First-principles data

| Formula | Symmetry | Case | Method | Remark | E_surf [J/m^2] | expt. |
|---|---|---|---|---|---|---|
| Ti3Pb | P6_3/mmc, no. 194 | (0001) surface plane, 4.7 Å film | EAM (force field) | - | 0.79 | - |
| Fe3NiB2 | Fmm2, no. 42 | (110) surface plane, 3.6 Å film | PET-OMat-S (machine-learned potential) | - | 2.43 | - |
| Ta3B2 | P4/mbm, no. 127 | (100) surface plane, 12.4 Å film | r2SCAN | doubtful: it includes the strain energy of another functional's geometry | 3.49 | - |
| trigonal Ti2C | R-3m, no. 166 | (11-20) surface plane, 4.6 Å film | LDA | doubtful: it includes the strain energy of another functional's geometry | 3.27 | - |
| TiAl2 | Cmcm, no. 63 | (001) surface plane, 7.5 Å film | PBEsol | - | 1.86 | - |
| Hf4NiP | P4/mcc | (101) surface, 8.0 Å film | PBEsol | - | 2.08 | - |
| HfZr2N3 | P-3m1, no. 164 | (10-10) surface plane, 8.4 Å film | PET-OMAD-S (machine-learned potential) | - | 2.80 | - |
| MoAlB MAB phase | Cmcm | (001) surface, 6.2 Å film | r2SCAN | doubtful: it includes the strain energy of another functional's geometry | 2.95 | - |
| ordered Ge0.5Si0.5O2 | C2/m, no. 12 | (100) surface plane, 13.1 Å film | SevenNet-0 (machine-learned potential) | - | 1.60 | - |
| zinc-blende HgSe | F-43m | (110) surface, 13.0 Å film | PBEsol | - | 0.20 | - |
| BiSb | R3m | (11-20) surface, 6.7 Å film | PBE | doubtful: it includes the strain energy of another functional's geometry | 0.42 | - |
| α-quartz SiO2 | - | (0001) surface plane, 5.5 Å film | PW91 | doubtful: it includes the strain energy of another functional's geometry | 2.29 | SiO2 (quartz, P3121): mean surface energy = 0.78 J/m² (powder) |
| ordered Cd0.5Hg0.5Te | Pmc2_1, no. 26 | (110) surface plane, 11.9 Å film | PBEsol+D3(BJ) | doubtful: it includes the strain energy of another functional's geometry | 0.37 | - |
| In2GaAsSb2 | P3m1, no. 156 | (11-20) surface plane, 4.5 Å film | LDA | doubtful: it includes the strain energy of another functional's geometry | 0.49 | - |
| GaBP2 | P3m1, no. 156 | (11-20) surface plane, 3.5 Å film | PBE | - | 0.37 | - |
| HfNbC2 | P-6m2, no. 187 | (11-20) surface plane, 6.4 Å film | SevenNet-l3i5 (machine-learned potential) | - | 2.54 | - |
| InGa2Al3Sb6 | C2 | (100) surface, 6.7 Å film | PET-OMAD-S+D3(BJ) (machine-learned potential) | - | 0.80 | - |
| NiGe | Pmmn | (010) surface, 5.0 Å film | PET-OMat-S (machine-learned potential) | - | 1.09 | - |
| CaPd2Ge2 | I4/mmm, no. 139 | (100) surface plane, 6.4 Å film | LDA | doubtful: it includes the strain energy of another functional's geometry | 1.21 | - |
| V2STe2 | P-6m2, no. 187 | (11-20) surface plane, 5.6 Å film | PBEsol | - | 0.60 | - |
| ScInS3 | Cm | (010) surface, 3.8 Å film | PBE | - | 0.24 | - |
| SnHfO4 | Cmmm, no. 65 | (100) surface plane, 10.2 Å film | r2SCAN | - | 1.28 | - |
| MnCoNi2 | Pmmm | (110) surface, 3.9 Å film | MEAM (force field) | not the ground state | 1.59 | - |
| WZrSi2 | Pmc21 | (010) surface, 5.0 Å film | PBE | - | 1.86 | - |